crystal  space group  case  theory  remark  result
elementary step AlH(CH3)2* + RhCl(CO)2* → AlH(CH3)2Cl* + Rh(CO)2* on Al/Rh-terminated RhAl(110)  -  -  rev-vdW-DF2  this method missed its lab check; a bond is so stretched that an adsorbate may be little more than its pieces; the barrier may be far too high, as the path may not begin at the reactant's lowest pose  energy barrier measured from the isolated adsorbed reactants 0.39 eV
bare (0001)-oriented α-Al2O3 substrate  -  ordered monolayer of the carboxylic acid C12H22O2 (R-COOH → RCOO* + H*, R = undec-10-enyl, H* on a surface anion), areal density 3.41 nm⁻², 2-molecule supercell  rev-vdW-DF2  not checked against measurements  reaction energy per molecule relative to the uncoated surface and gas-phase molecules (negative = favorable) -3.08 eV; monolayer formation energy per unit area from the uncoated surface and the gas (negative if favourable) -10.5 eV/nm²
alpha-quartz SiO2  -  native oxygen interstitial neighboring hydrogen at an interstitial site, overall spin moment 1 μB when the defect charge is 0, 0 μB when it is -1, metastable arrangement when it is -1  HISS  such values missed their lab check  ΔE_rel at q = 0, initial geometry q = -1 2.05 eV; Huang–Rhys factor for lattice relaxation after the charge-state change -1 → 0, evaluated in charge state 0 64; effective phonon energy at charge 0, 0/-1 configuration coordinate 28 meV; ΔE_rel at q = -1, initial geometry q = 0 2.93 eV; Huang–Rhys factor for lattice relaxation after the charge-state change 0 → -1, evaluated in charge state -1 53; effective phonon energy at charge -1, 0/-1 configuration coordinate 52 meV
gaseous GeMe3Et  -  name: ethyltrimethylgermane  binary-encounter-Bethe (BEB) theory on Hartree-Fock orbitals with an ωB97M-V threshold  not checked against measurements  electron-impact TICS at 10 eV 0.0585 Å²; electron-impact TICS at 12 eV 0.595 Å²; electron-impact TICS at 15 eV 2.01 Å²; electron-impact TICS at 20 eV 6.25 Å²; electron-impact TICS at 30 eV 12.2 Å²; electron-impact TICS at 50 eV 17.0 Å²
layered hexagonal (held flat) Al0.67Sc0.33N with La on 16.7% of the cation sites  -  clamped to the wurtzite phase's (0001) plane at -3% biaxial strain, one quasi-random Al24Sc16La8N48 cell  DFT-r2SCAN  not checked against measurements  a lattice parameter 3.320 Å; c-axis lattice parameter 5.439 Å
4H-SiC  P63mc  I on C's site, 4H polytype, hexagonal (h) C site, charge +3, no free-carrier scattering, 1e20 defects/cm³  PBEsol (partly with r²SCAN force constants) + T-matrix and Boltzmann transport  the same calculation in r2SCAN missed its lab check on dopants that give free carriers; the defect's scattering is probably a little low; from a small supercell, whose images affect the defect strongly  average inverse relaxation time for phonon-defect scattering at 2 THz (force-constant change ΔK only) 0.16 ns⁻¹; average inverse relaxation time for phonon-defect scattering at 3 THz (force-constant change ΔK only) 0.87 ns⁻¹; average inverse relaxation time for phonon-defect scattering at 4 THz (force-constant change ΔK only) 3.1 ns⁻¹; average inverse relaxation time for phonon-defect scattering at 6 THz (force-constant change ΔK only) 70 ns⁻¹; average inverse relaxation time for phonon-defect scattering at 8 THz (force-constant change ΔK only) 160 ns⁻¹; average inverse relaxation time for phonon-defect scattering at 12 THz (force-constant change ΔK only) 96 ns⁻¹
CCHCHCHCCC* → CCHCHCHC* + C2* on Al/Co-terminated CoAl(110)  -  -  RPBE//rev-vdW-DF2  -  activation barrier relative to the adsorbed reactant 0.36 eV
HfZrO4  Pc  Al on Zr's site, polar orthorhombic phase, Hf and Zr in alternate (001) planes, charge +1, spin 1, about C1 symmetry, nucleus: Hf with 7 O at 2.09 to 2.21 Å, 2.17 Å from the atom with the most spin  r²SCAN on HSE06 geometries  a lower, rearranged state exists  integrated spin magnetization in the atom's Voronoi volume -0.013 electrons